Calculated properties

When a T-phase (P42/nmc) HfO2 (112) film with 8 layers of metal ions and vacuum on both sides (indexed with a = 3.6 Å, b = 3.6 Å, c = 5.2 Å, coverage of 2 H2O per 36 Å² on each surface) is calculated with one-shot HSE06 on r2SCAN+rVV10 orbitals and geometries (remark: not checked against measurements; it may have no barrier to the lower form; only metastable), the total energy referenced to the bulk monoclinic (P21/c) crystal and isolated H2O molecules at T = 0 K is 171.6 meV per cation.

When a slab model of the antipolar orthorhombic Pbca Hf0.5Zr0.5O2 (210) surface (free-standing, 8 cation layers) (indices in the a, b, c = 10.0, 5.2, 5.1 Å setting, Hf/Zr alternating plane by plane, after adsorption of 3 H2O per side per 73 Å² cell) is calculated with one-shot HSE06 on r2SCAN+rVV10 orbitals and geometries (remark: not checked against measurements), the total energy referenced to the bulk monoclinic (P21/c) crystal and isolated H2O molecules at T = 0 K is 183.5 meV per cation and the polymorph energy of the bulk from which the slab was cut, measured from the monoclinic (P21/c) bulk is 55.1 meV per cation.